Simulation summary

## GeSi3 (space group P21/m)
r²SCAN results
volume: 20.7 Å³/atom

## Cr4Bi2O9 (space group Pbam)
r²SCAN results
net magnetic moment: 0.80 μB/atom

## hexagonal GaPtMn (space group P6_3/mmc), ferromagnetic (0001) planes stacked antiferromagnetically
LDA results
density of states within about 0.4 eV of the Fermi level: 0.610 states/eV per atom
largest spin moment on one atom: 3.489 μB

## Zr2SrBaO6 (space group P4/mmm), external pressure of 2 GPa
PBE0@PBE results
calculated smallest direct gap: 6.113 eV

## ordered Sn0.5Si0.5O2 (space group F-43m)
PBEsol results
bulk modulus: 110 GPa

## cubic perovskite magnesium metastannate
PBEsol results
lowest optical phonon at the zone centre (negative if imaginary): -250.0 cm⁻¹

## hcp aluminum
PBEsol results
bulk modulus: 80 GPa
measured: Al (Fm-3m): bulk modulus 72 GPa (approximate value)

## Ge2Si3O10 (space group C2)
MACE-MPA-0 (machine-learned potential) results
remark: without LO-TO splitting
highest zone-center phonon frequency: 1133 cm-1

## ZnSn2O3 (space group C2/m)
HSE06@PBE results
calculated band gap: 1.97 eV

## ordered Zr0.5Ti0.5O2 (space group I4_1/amd)
rigid-ion Morse (force field) results
volume: 12.4 Å³/atom

## Ni3Pt3FeMn (space group P-4m2), constrained to the MnFeCo3Ni3 lattice
PBEsol results
net magnetic moment: 1.02 μB/atom

## Si5C3Ge2 (space group Imm2), under biaxial strain of +3% in the (001) plane, other dimensions fixed
r²SCAN results
mean distance to the nearest neighbour: 2.046 Å
shortest distance from Ge to its first shell of neighbours: 2.310 Å
longest distance from Ge to its first shell of neighbours: 2.364 Å